First-principles data

Task: estimate the r2SCAN+U result for WCe3O6Cl3 (P6_3/m).
Answer: site moments (Ce) 0.94 μB

Q: What does r2SCAN+rVV10 give for FeCoCs2S4 (Fddd)?
A: The site moments (Co) is -2.17 μB and the site moments (Fe) is 3.21 μB.

Task: estimate the r²SCAN result for Zn4Pt5Co (P4/mmm).
Answer: site moments (Co) 2.24 μB

Q: What does r²SCAN give for Fe2Ce2O3S2 (I4/mmm)?
A: The site moments (Ce) is -0.77 μB, the site moments (Fe) is 3.20 μB and the site moments (S) is 0.16 μB.

Task: estimate the r2SCAN+U result for NpNiRa2O6 (Fm-3m).
Answer: site moments (Ni) 1.67 μB and site moments (Np) 1.20 μB

Q: What does r2SCAN+U give for Ca2CrO7P (Cm)?
A: The site moments (Cr) is 0.77 μB.

Task: estimate the r²SCAN result for Cu2AgGeF8 (P-1).
Answer: site moments (Cu) 0.42 μB

Task: estimate the r²SCAN result for Ga4Ni2CoSc (R-3m).
Answer: site moments (Co) 1.18 μB and site moments (Ni) 0.16 μB